Simulation summary

Compound	Case	Theory	Remark	Mean ICOHP per Br-Ti bond, added Br with 1 Ti neighbors [eV]	ICOBI bond index of the Br–Ti bonds, averaged over added Br with Ti coordination number 1
initially bare (110)-oriented rutile TiO$_{2}$ after a surface uptake of 0.9 × 10¹⁴ HBr/cm²	cell area 1.15 nm²	r2SCAN+rVV10	from a provisional projection; sensitive to the slab's thickness	-3.86	0.89